First-principles data

Within DFT-PBEsol, ZrCr₂SiC₄ (P3m1) is found to have a lowest zone-center optical phonon frequency (negative if imaginary) of 86.84 cm⁻¹.
Ti₂SnC (R3m) (on the lattice of Ti2GaC) was studied in PET-OMat-S (machine-learned potential), where its lowest zone-center optical phonon frequency (negative if imaginary) equals 121.2 cm⁻¹.